First-principles data

Q: What does r2SCAN give for Ac2Th2O6Te in P4/nmm?
A: The total magnetic moment per atom is 0.00 μB per atom.

Task: estimate the r2SCAN result for Th$_3$IrPt$_2$Ga$_3$ in P$\bar{6}$2m.
Answer: total magnetic moment per atom 0.00 μB per atom